When La<sub>3</sub>NiZn<sub>3</sub> in Imm2, no. 44 is calculated with DFT-r2SCAN, the heat of formation is -0.32 eV per atom.